compound & system & theory & remark & E_removal (easiest site found, any ligands from the surface) [eV] \\
\hline
originally adsorbate-free diamond(100) with rows of non-buckled dimers in 2×1 order, with 19.8 F nm⁻² added by adsorption & removal of one surface atom as CF3(g), 1.01 nm² cell & RPBE//r2SCAN+rVV10 & not checked against measurements; a rebuilt layer, which a real surface needn't reach; an upper bound; r2SCAN+rVV10's magnetism here may be an artefact; this coverage is unstable against its neighbours, or a lower structure was missed & -0.32 \\
H-terminated Si0.5Ge0.5(100)-(2×1) (one H per dimer atom) after adsorption of 3.3 O atoms/nm² & removal of one surface atom as GeO(g), 1.23 nm² cell & RPBE//r2SCAN+rVV10 & not checked against measurements; a rebuilt layer, which a real surface needn't reach; an upper bound; one random arrangement of the alloy & 3.49 \\
partially F-substituted Si(111):Cl (one Cl per top Si atom, 0.9 Cl nm⁻² exchanged for F) & removal of one surface atom as SiF(g), 1.15 nm² cell & r2SCAN+rVV10 & not checked against measurements; an upper bound & 6.23 \\
initially unpassivated copper (110) surface with fluorine adsorbed to an areal density of 22.3 atoms/nm² & removal of one surface atom as CuF(g), 0.72 nm² cell & r2SCAN+rVV10 & not checked against measurements; a rebuilt layer, which a real surface needn't reach; an upper bound & 3.64 \\